Calculated properties

SevenNet-0 (machine-learned potential) predicts that Ni substituting for Si in chalcopyrite CdSiAs2 (I-42d) (1 in 10) has a substitutional energy of 0.99 eV.
vdW-DF-cx predicts that a (110) film of LaCu2 (about 13 Å thick, with Au for the outermost Cu) has a calculated E_g of 0.00 eV.
MACE-MPA-0 (machine-learned potential) predicts that a neutral Mn vacancy (site 3 of 4) in Hf3NbMn8 (R3m) (36-atom cell, from the pure elements) has a defect formation energy of 2.70 eV.
PBEsol predicts that a (110)-oriented FePt5 surface (P4/mmm) (d_slab = 7.7 Å) (remark: doubtful) has a density of states within about 0.2 eV of the Fermi energy of 1.213 states/eV per atom.